compound, symmetry, theory, remark, CBM effective mass [m0]
ZnSiS3, R-3, r²SCAN, -, 0.52
YSeF (yttrium fluoroselenide), "P4/nmm, #129", HSE, -, 0.65
NaICl₂, "P6₃/mmc, #194", SCAN+rVV10, -, 0.61
CdCsClBr₂, "P2₁/m, #11", GGA-PBEsol, -, 0.38
Mg2SnZn2Te5, Imm2, GGA-PBEsol, -, 0.61
AuMgRbSe₂, "P2/c, #13", r2SCAN+D3(BJ)+SOC, doubtful, 0.37
AlLi₂H₅, "P4/mmm, #123", LDA, -, 0.63
HfSn₂SiO₈, "C2/m, #12", LDA, -, 0.32
ZnCd₄S₄Se, "R3m, #160", PBEsol+U, -, 0.11
CaCs₂TeS, "Ima2, #46", r2SCAN+D3(BJ)-ATM, -, 0.34
AlBNAs, "Amm2, #38", r2SCAN+rVV10, -, 0.52
In₂ScYN₄, "P4/mmm, #123", HSE, -, 0.11
Al₂Ga₃InP₂As₄, "P1, #1", r²SCAN, -, 0.11
Ba2SnS4, Ama2, r2SCAN+SOC, -, 0.56
Na2SnGeCl6, R3, rSCAN, -, 1.10
LaScCu2O2Te2, P4mm, optPBE-vdW, -, 0.94